ErPdIn [#189] was studied in r²SCAN, where its mean Bader charge (Er) equals 1.60 e, its mean Bader charge (Pd) equals -1.38 e and its mean Bader charge (In) equals -0.21 e.